DFT results

We ran DFT-PBE on B replacing C (site 2 of 3) in 6H-carborundum (1 in 24) and found that its a-axis length is 3.099 Å, its c-axis lattice parameter is 15.27 Å, its average bond length at the dopant site (4 nearest neighbors) is 1.953 Å and its volumetric strain based on volume per atom is 0.914 %.

When AlAs5Ga4 [R3m, rhombohedral] is calculated with DFT-r2SCAN, the a-axis length is 4.009 Å and the c-axis lattice parameter is 49.08 Å.

In experiments on AgGaTe2 (I-42d), a = 6.301, c = 11.96 Å (chalcopyrite, 298 K). When chalcopyrite silver gallium ditelluride is calculated with DFT-r2SCAN, the a-axis length is 6.356 Å and the c-axis lattice parameter is 12.14 Å.

We ran DFT-PBE on Si replacing Al in AlB4Ta [Pmmm, orthorhombic] (1 in 4) and found that its a-axis length is 3.037 Å, its b-axis length is 3.325 Å, its c-axis lattice parameter is 5.342 Å, its average bond length at the dopant site (12 nearest neighbors) is 2.435 Å and its volumetric strain based on volume per atom is 1.363 %.

Measurements on YAlO3 (orthorhombic perovskite, Pnma) find a density of 5.35 g/cm³. We ran DFT-PBE on cubic perovskite YAlO3 [Pm-3m] and found that its a-axis length is 3.717 Å, its ρ_calc is 5.298 g/cc, its mean nearest-neighbour distance is 2.013 Å and its average nearest-neighbor distance around Y (CN = 12) is 2.629 Å.

When WSiC2 [P3m1] is calculated with DFT-PBEsol, the a-axis length is 3.092 Å and the c-axis lattice parameter is 11.09 Å.

When Sr3HfNb2O9 [Cmmm] is calculated with DFT-r2SCAN, the a-axis length is 5.751 Å, the b-axis length is 17.23 Å, the c-axis lattice parameter is 4.054 Å, the ρ_calc is 6.375 g/cc, the mean nearest-neighbour distance is 2.190 Å and the average nearest-neighbor distance around Nb (CN = 6) is 2.023 Å.

When vanadium replacing Mn in L21 Co2GeMn (25% V) is calculated with DFT-PBEsol, the a-axis length is 5.667 Å, the average bond length at the dopant site (8 nearest neighbors) is 2.432 Å and the volumetric strain based on volume per atom is 0.810 %.

We ran DFT-PBEsol on V substituting for Ti in Ti2ZrCN2 [I4/mmm] (1 in 10) and found that its a-axis length is 3.115 Å, its c-axis lattice parameter is 12.95 Å, its average bond length at the dopant site (6 nearest neighbors) is 2.173 Å and its volumetric strain based on volume per atom is -0.423 %.

When Fe replacing Ir in IrS2 (iridium disulphide) [Pa-3, cubic] (1 in 8) is calculated with DFT-PBEsol (remark: doubtful), the a-axis length is 5.636 Å, the average bond length at the dopant site (6 nearest neighbors) is 2.238 Å and the volumetric strain based on volume per atom is -2.256 %.

When Rb replacing Cs in vacancy-ordered double perovskite cesium chlorostannate (1 in 8) is calculated with DFT-PBE, the a-axis length is 10.70 Å, the average bond length at the dopant site (12 nearest neighbors) is 3.754 Å and the volumetric strain based on volume per atom is -1.044 %.

We ran DFT-PBE on In substituting for Ga in alpha-Ga2O3 [R-3c] (1 in 16) and found that its a-axis length is 5.094 Å, its c-axis lattice parameter is 13.70 Å, its average bond length at the dopant site (6 nearest neighbors) is 2.161 Å and its volumetric strain based on volume per atom is 1.879 %.

We ran DFT-r2SCAN on F replacing O (site 2 of 4) in BaSrTi2O6 (BST 50/50) [Amm2, orthorhombic] (16.7% F) and found that its a-axis length is 3.950 Å, its b-axis length is 8.115 Å, its c-axis lattice parameter is 7.929 Å, its average bond length at the dopant site (2 nearest neighbors) is 2.150 Å and its volumetric strain based on volume per atom is 2.086 %.

We ran DFT-r2SCAN on Bi replacing Te (6-fold site) in GeSeSn2Te2 [P3m1, trigonal] (25% Bi) and found that its a-axis length is 4.255 Å, its c-axis lattice parameter is 11.34 Å, its average bond length at the dopant site (6 nearest neighbors) is 3.186 Å and its volumetric strain based on volume per atom is -0.447 %.

When Hf replacing Zr in CNZr2 [R-3m, rhombohedral] (1 in 14) is calculated with DFT-r2SCAN, the a-axis length is 3.284 Å, the c-axis lattice parameter is 16.12 Å, the average bond length at the dopant site (6 nearest neighbors) is 2.298 Å and the volumetric strain based on volume per atom is -0.350 %.

We ran DFT-PBE on Cd5HgSe8Zn2 [P3m1, trigonal] and found that its a-axis length is 4.302 Å and its c-axis lattice parameter is 28.33 Å.

When GeSi2Sn [R3m, rhombohedral] is calculated with DFT-PBEsol, the a-axis length is 4.064 Å, the c-axis lattice parameter is 20.11 Å, the ρ_calc is 4.289 g/cc, the mean nearest-neighbour distance is 2.446 Å and the shortest distance between non-H atoms is 2.389 Å.

We ran DFT-PBEsol on Ge4Si3Sn [Pmm2, orthorhombic] and found that its a-axis length is 4.022 Å, its b-axis length is 8.055 Å and its c-axis lattice parameter is 5.675 Å.

When Ge3SSeTe [Cm, monoclinic] is calculated with DFT-PBEsol, the a-axis length is 7.042 Å, the b-axis length is 3.959 Å, the c-axis lattice parameter is 9.614 Å, the ρ_calc is 5.657 g/cc, the mean nearest-neighbour distance is 2.623 Å and the β (conventional cell) is 90.94 °.

When Mn replacing Fe in L12 FeNi3 (1 in 8) is calculated with DFT-PBE, the a-axis length is 3.547 Å, the average bond length at the dopant site (12 nearest neighbors) is 2.525 Å and the volumetric strain based on volume per atom is 0.199 %.

We ran DFT (LDA) on Ir replacing Pt in NiPt [R-3m, rhombohedral] (1 in 16) and found that its a-axis length is 2.663 Å, its c-axis lattice parameter is 12.42 Å, its average bond length at the dopant site (12 nearest neighbors) is 2.600 Å and its volumetric strain based on volume per atom is -0.247 %.

When Sb replacing Ta in MoS4Ta [P-6m2, hexagonal] (8.33% Sb) is calculated with PBE+D3(BJ), the a-axis length is 3.240 Å, the c-axis lattice parameter is 12.03 Å, the average bond length at the dopant site (6 nearest neighbors) is 2.577 Å and the volumetric strain based on volume per atom is 0.900 %.

When Cd5Te6Zn [P3m1, trigonal] is calculated with DFT (LDA), the a-axis length is 4.480 Å and the c-axis lattice parameter is 22.17 Å.

When CMo2N2Nb [P3m1, trigonal] is calculated with DFT-PBE, the a-axis length is 2.923 Å, the c-axis lattice parameter is 8.550 Å, the ρ_calc is 8.527 g/cc, the mean nearest-neighbour distance is 2.185 Å and the minimum interatomic distance is 2.164 Å.